First-principles data

CoB [Pnma] (+1.5% biaxial strain in the (100) plane, other dimensions held) was studied in DFT (LDA), where its DOS within ~0.2 eV of EF equals 0.206 states/eV per atom.
Within hybrid DFT (HSE06), ordered PbGe0.5Si0.5 [R3m] is found to have a DOS within ~0.2 eV of EF of 0.160 states/eV per atom.